Computed values

r²SCAN+U+rVV10 gives Cs2RbVBr6 (Fm-3m) an other spins edge below the valence band top of 0.31 eV and an other spins edge above the conduction band bottom of 1.19 eV.
r²SCAN+U gives RbK2UCl6 (No. 146) an other spins edge below the valence band top of 3.37 eV and an other spins edge above the conduction band bottom of 0.12 eV.
r²SCAN predicts that Ba5GaRh2O11 (No. 62) has an other spins edge below the valence band top of 0.34 eV and an other spins edge above the conduction band bottom of 2.07 eV.
r²SCAN+U+rVV10 gives BaV2Cl6 (No. 162) an other spins edge below the valence band top of 2.58 eV and an other spins edge above the conduction band bottom of 0.55 eV.
r²SCAN+U gives Fe3(P2O7)2 (No. 1) an other spins edge below the valence band top of 1.43 eV and an other spins edge above the conduction band bottom of 0.07 eV.
r²SCAN+U predicts that TlBaMoF6 (No. 163) has an other spins edge below the valence band top of 1.38 eV and an other spins edge above the conduction band bottom of 0.10 eV.
r²SCAN predicts that GdZr2F11 (Ibam) has an other spins edge below the valence band top of 0.03 eV and an other spins edge above the conduction band bottom of 0.24 eV.
r²SCAN+U predicts that Ce5C2Cl9 (No. 2) has an other spins edge below the valence band top of 0.01 eV and an other spins edge above the conduction band bottom of 0.02 eV.
r²SCAN gives Gd3AgSnS7 (P63) an other spins edge below the valence band top of 0.03 eV and an other spins edge above the conduction band bottom of 0.02 eV.
r²SCAN+U gives Li2W(PO4)2 (P21/c) an other spins edge below the valence band top of 1.53 eV and an other spins edge above the conduction band bottom of 0.99 eV.
r²SCAN gives NaNb10O18 (P21/c) an other spins edge below the valence band top of 0.07 eV and an other spins edge above the conduction band bottom of 0.05 eV.
r²SCAN+rVV10 gives Rb2MnS3 (No. 64) an other spins edge below the valence band top of 0.49 eV and an other spins edge above the conduction band bottom of 1.08 eV.
r²SCAN+rVV10 gives C14H12CuN4O4 (No. 14) an other spins edge below the valence band top of 0.62 eV and an other spins edge above the conduction band bottom of 1.25 eV.
r²SCAN+U gives K2FeMo2O8·2H2O (No. 2) an other spins edge below the valence band top of 1.24 eV and an other spins edge above the conduction band bottom of 0.00 eV.
r²SCAN+rVV10 predicts that Rb2CeUTe4 (No. 10) has an other spins edge below the valence band top of 1.42 eV and an other spins edge above the conduction band bottom of 0.28 eV.
r²SCAN gives KIr(HF2)F4 (No. 1) an other spins edge below the valence band top of 0.23 eV and an other spins edge above the conduction band bottom of 1.72 eV.
r²SCAN+U predicts that Ba2MnUO6 (No. 225) has an other spins edge below the valence band top of 1.60 eV and an other spins edge above the conduction band bottom of 0.21 eV.
r²SCAN+U+rVV10 gives FeCrO2Cl2 (No. 25) an other spins edge below the valence band top of 0.91 eV and an other spins edge above the conduction band bottom of 0.06 eV.
r²SCAN+rVV10 predicts that C10H11Br3N4NiO (No. 2) has an other spins edge below the valence band top of 0.40 eV and an other spins edge above the conduction band bottom of 0.01 eV.
r²SCAN+U predicts that Cs2Co2PaO6 (P21/m) has an other spins edge below the valence band top of 0.29 eV and an other spins edge above the conduction band bottom of 1.33 eV.
r²SCAN predicts that Bi4(BO3)4(O2) (No. 2) has an other spins edge below the valence band top of 0.03 eV and an other spins edge above the conduction band bottom of 2.93 eV.
r²SCAN+U gives CaBiMnO5 (No. 14) an other spins edge below the valence band top of 1.02 eV and an other spins edge above the conduction band bottom of 0.82 eV.
r²SCAN+rVV10 gives Ba3ScUS6 (No. 167) an other spins edge below the valence band top of 2.12 eV and an other spins edge above the conduction band bottom of 0.37 eV.
r²SCAN+U+rVV10 predicts that CuSiF6·4H2O (No. 14) has an other spins edge below the valence band top of 0.17 eV and an other spins edge above the conduction band bottom of 2.87 eV.
r²SCAN+rVV10 predicts that Tl3Ce3US8 (No. 166) has an other spins edge below the valence band top of 1.21 eV and an other spins edge above the conduction band bottom of 0.76 eV.
r²SCAN+U gives FeP4O12 (P-1) an other spins edge below the valence band top of 0.15 eV and an other spins edge above the conduction band bottom of 1.81 eV.
r²SCAN+U predicts that RbCr(CO3)2 (No. 148) has an other spins edge below the valence band top of 0.49 eV and an other spins edge above the conduction band bottom of 0.71 eV.
r²SCAN predicts that Na5AmTaP4 (Cc) has an other spins edge below the valence band top of 1.16 eV and an other spins edge above the conduction band bottom of 0.40 eV.
r²SCAN+U predicts that LiNpSn2Br8 (No. 10) has an other spins edge below the valence band top of 0.36 eV and an other spins edge above the conduction band bottom of 0.15 eV.
r²SCAN+rVV10 predicts that Cs5Tl2Br12 (P-1) has an other spins edge below the valence band top of 0.21 eV and an other spins edge above the conduction band bottom of 0.46 eV.
r²SCAN predicts that Ce2Np2N7 (No. 227) has an other spins edge below the valence band top of 0.06 eV and an other spins edge above the conduction band bottom of 0.04 eV.
r²SCAN+U gives Tl2AgCeCl6 (No. 14) an other spins edge below the valence band top of 0.94 eV and an other spins edge above the conduction band bottom of 0.82 eV.